{"formula": "Pd₄Zr₂HfSb₄", "sg": "No. 121", "xc": "r²SCAN + SOC", "remark": "The undoped crystal's own electrons and holes change the coefficient by 10 μV/K or more up to 10¹⁸ per cm³ at 600 K and up to 10¹⁹ at 900 K, and the second set's often at heavier doping and lower temperature too. Those values hang on the gap, and on giving electrons and holes the same relaxation time. HSE06 gives these bands a gap of 0.77 eV", "intrinsic S at T = 600 K (DOS scattering model) [μV/K]": -414, "intrinsic S at T = 900 K (DOS scattering model) [μV/K]": -256}
{"formula": "AlCdSbTe", "sg": "No. 160", "xc": "HSE06 + SOC", "intrinsic S at T = 900 K (DOS scattering model) [μV/K]": -810}
{"formula": "HgMgTe₂", "sg": "No. 160", "xc": "r²SCAN + SOC", "remark": "The undoped crystal's own electrons and holes change the coefficient by 10 μV/K or more up to 10¹⁸ per cm³ at 600 K and up to 10¹⁹ at 900 K, and the second set's often at heavier doping and lower temperature too. Those values, of which some even have their sign reversed, hang on the gap, and on giving electrons and holes the same relaxation time. r2SCAN usually makes a gap too narrow. HSE06 gives these bands a gap of 0.74 eV", "intrinsic S at T = 300 K (DOS scattering model) [μV/K]": -709, "intrinsic S at T = 600 K (DOS scattering model) [μV/K]": -353, "intrinsic S at T = 900 K (DOS scattering model) [μV/K]": -232}
{"formula": "zinc selenogallate", "sg": "No. 111", "xc": "r²SCAN + SOC", "intrinsic S at T = 900 K (DOS scattering model) [μV/K]": -859}
{"formula": "HgAg₂SiTe₂Se₂", "sg": "No. 5", "xc": "HSE06 + SOC", "intrinsic S at T = 600 K (DOS scattering model) [μV/K]": -731, "intrinsic S at T = 900 K (DOS scattering model) [μV/K]": -490}
{"formula": "tiemannite (mercury(II) selenide)", "xc": "HSE06 + SOC", "intrinsic S at T = 300 K (DOS scattering model) [μV/K]": -67, "intrinsic S at T = 600 K (DOS scattering model) [μV/K]": -58, "intrinsic S at T = 900 K (DOS scattering model) [μV/K]": -52}
{"formula": "hexagonal WO3", "sg": "P6/mmm", "xc": "r²SCAN + SOC", "remark": "The undoped crystal's own electrons and holes change the coefficient by 10 μV/K or more up to 10¹⁸ per cm³ at 600 K and up to 10¹⁹ at 900 K, and the second set's often at heavier doping and lower temperature too. Those values, of which some even have their sign reversed, hang on the gap, and on giving electrons and holes the same relaxation time. r2SCAN usually makes a gap too narrow. HSE06 gives these bands a gap of 1.68 eV", "intrinsic S at T = 600 K (DOS scattering model) [μV/K]": -767, "intrinsic S at T = 900 K (DOS scattering model) [μV/K]": -542}
{"formula": "lead disulfide", "sg": "No. 205", "xc": "r²SCAN + SOC", "remark": "The undoped crystal's own electrons and holes change the coefficient by 10 μV/K or more up to 10¹⁹ per cm³ at 900 K, and the second set's often at heavier doping and lower temperature too. Those values hang on the gap, and on giving electrons and holes the same relaxation time. r2SCAN usually makes a gap too narrow. HSE06 gives these bands a gap of 1.00 eV", "intrinsic S at T = 600 K (DOS scattering model) [μV/K]": 591, "intrinsic S at T = 900 K (DOS scattering model) [μV/K]": 410}
{"formula": "stannite InZn₂CuS₄", "sg": "No. 121", "xc": "r²SCAN + SOC", "remark": "The undoped crystal's own electrons and holes change the coefficient by 10 μV/K or more up to 10¹⁸ per cm³ at 900 K, and the second set's often at heavier doping and lower temperature too. Those values hang on the gap, and on giving electrons and holes the same relaxation time. r2SCAN usually makes a gap too narrow. HSE06 gives these bands a gap of 2.04 eV", "intrinsic S at T = 900 K (DOS scattering model) [μV/K]": -618}
{"formula": "SnPb₃Te₄", "sg": "No. 123", "xc": "HSE06 + SOC", "intrinsic S at T = 300 K (DOS scattering model) [μV/K]": -58, "intrinsic S at T = 600 K (DOS scattering model) [μV/K]": -59, "intrinsic S at T = 900 K (DOS scattering model) [μV/K]": -55}
{"formula": "Y2ScN3", "sg": "P-3m1", "xc": "HSE06 + SOC", "intrinsic S at T = 600 K (DOS scattering model) [μV/K]": -482, "intrinsic S at T = 900 K (DOS scattering model) [μV/K]": -382}
{"formula": "zirconium disulphide", "sg": "No. 166", "xc": "HSE06 + SOC", "intrinsic S at T = 900 K (DOS scattering model) [μV/K]": -91}
{"formula": "Ca₃GeN₃", "sg": "No. 148", "xc": "r²SCAN + SOC", "remark": "The undoped crystal's own electrons and holes change the coefficient by 10 μV/K or more up to 10¹⁸ per cm³ at 600 K and up to 10¹⁹ at 900 K, and the second set's often at heavier doping and lower temperature too. Those values, of which some even have their sign reversed, hang on the gap, and on giving electrons and holes the same relaxation time. r2SCAN usually makes a gap too narrow. HSE06 gives these bands a gap of 1.26 eV", "intrinsic S at T = 600 K (DOS scattering model) [μV/K]": -624, "intrinsic S at T = 900 K (DOS scattering model) [μV/K]": -435}
{"formula": "MgCdGe2As4", "sg": "I-4", "xc": "r²SCAN + SOC", "remark": "The undoped crystal's own electrons and holes change the coefficient by 10 μV/K or more up to 10¹⁸ per cm³ at 900 K, and the second set's often at heavier doping and lower temperature too. Those values hang on the gap, and on giving electrons and holes the same relaxation time. r2SCAN usually makes a gap too narrow. HSE06 gives these bands a gap of 1.10 eV", "intrinsic S at T = 600 K (DOS scattering model) [μV/K]": -618, "intrinsic S at T = 900 K (DOS scattering model) [μV/K]": -403}
{"formula": "Cd2OS", "sg": "Cm", "xc": "HSE06 + SOC", "intrinsic S at T = 900 K (DOS scattering model) [μV/K]": -634}
{"formula": "SnIn₂Te₄", "sg": "No. 82", "xc": "HSE06 + SOC", "intrinsic S at T = 600 K (DOS scattering model) [μV/K]": -537, "intrinsic S at T = 900 K (DOS scattering model) [μV/K]": -362}